Simulation summary

We ran r2SCAN+rVV10 on the etch step *Y + *OH + HBr(g) → *Y-Br + H2O(g) (HBr turning OH into H2O; once the site has reacted with 1 HBr) on Y2O3(111) (bixbyite, Ia-3, clean surface) (cell area 1.94 nm²) (remark: charges from the smooth valence density) and found that its partial charge (Bader) on the reacting oxygen at the transition state is -1.37 e, its partial charge (Bader) on the reacting bromine at the transition state is -0.46 e and its partial charge (Bader) on the reacting hydrogen at the transition state is 0.35 e.